DFT results

- Cmc21 K2Se3(010) on an I4/mmm BaO2(001) substrate: r²SCAN+rVV10 work of interfacial separation 0.458 J m-2, shortest interatomic distance across the interface 2.52 angstrom, interfacial dipole -0.626 eV
- Fddd TiSi2(111) on a P-31c Ti6O(0001) substrate: r²SCAN+rVV10 work of interfacial separation 4.04 J m-2, shortest interatomic distance across the interface 2.46 angstrom, Φ(film) − Φ(substrate) -0.0621 eV